Simulation summary

compound; system; theory; remark; ΔE_removal at the most favorable site found, with any ligands drawn from the surface [eV]
amorphous InGaZnO4 with OH (rearranged, 6.9 HCl adsorbed per nm²); removal of one surface atom as H2O(g), 1.16 nm² surface cell; HSE06//r2SCAN+rVV10; "not checked against measurements; a rebuilt layer, which a real surface needn't reach; an upper bound; one patch of a glass that a learned potential made"; 0.66
Br adsorbed on clean Mo(110), coverage 10.7 nm⁻²; removal of one surface atom as MoBr(g), 0.84 nm² surface cell; r2SCAN+rVV10; "not checked against measurements; an upper bound"; 5.59
initially bare Si0.5Ge0.5(100), with buckled dimers (p(2×2)), after adsorbing 8.2 Br per nm²; removal of one surface atom as SiBr4(g), 1.23 nm² surface cell; HSE06//r2SCAN+rVV10; "not checked against measurements; a rebuilt layer, which a real surface needn't reach; an upper bound; one random arrangement of the alloy"; 1.20
O adsorbed on clean NiAl(110), coverage 26.0 nm⁻²; removal of one surface atom as NiO(g), 0.92 nm² surface cell; r2SCAN+rVV10; "not checked against measurements; a rebuilt layer, which a real surface needn't reach; an upper bound"; 8.08
hydroxylated bixbyite In2O3(111), with 3.4 bridging OH per nm², after adsorbing 4.5 HF per nm²; removal of one surface atom as InF3(g), 1.78 nm² cell; r2SCAN+rVV10; "not checked against measurements; a rebuilt layer, which a real surface needn't reach; an upper bound"; 6.03
O adsorbed on clean Cu(111), coverage 18.2 nm⁻²; removal of one surface atom as Cu(g), 0.66 nm² surface cell; rev-vdW-DF2//r2SCAN+rVV10; "not checked against measurements; a rebuilt layer, which a real surface needn't reach; an upper bound; r2SCAN+rVV10's magnetism here may be an artefact"; 3.79
H adsorbed on clean Al(111), coverage 21.8 nm⁻²; removal of one surface atom as AlH3(g), 0.83 nm² surface cell; rev-vdW-DF2//r2SCAN+rVV10; "not checked against measurements; a rebuilt layer, which a real surface needn't reach; an upper bound"; 1.87
anatase-phase TiO2(101) slab, bare at the start, after O → 2 F replacement at 3.4 O sites per nm²; removal of one surface atom as TiF4(g), 1.16 nm² surface cell; RPBE//r2SCAN+rVV10; "not checked against measurements; an upper bound"; 1.20
initially bare W(110), after adsorbing 14.2 F per nm²; removal of one surface atom as W(g), 0.85 nm² cell; rev-vdW-DF2//r2SCAN+rVV10; "not checked against measurements; an upper bound"; 8.51
initially bare CoSi2(111), ending in a Si-Co-Si trilayer, after adsorbing 3.6 H per nm²; removal of one surface atom as Co(g), 1.10 nm² cell; rev-vdW-DF2//r2SCAN+rVV10; "not checked against measurements; an upper bound"; 6.89
α-quartz SiO2(0001) with an initial geminal silanol density of 9.7 OH nm⁻², following HCl adsorption at 1.4 nm⁻²; removal of one surface atom as H2O(g), 1.44 nm² surface cell; HSE06//r2SCAN+rVV10; "not checked against measurements; an upper bound"; 0.72
originally bare RuO2(110) in which 7.7 O per nm² were replaced by 2 Cl apiece; removal of one surface atom as RuCl4(g), 1.18 nm² surface cell; rev-vdW-DF2//r2SCAN+rVV10; "not checked against measurements; a rebuilt layer, which a real surface needn't reach; an upper bound; its electronic state is in doubt"; 2.88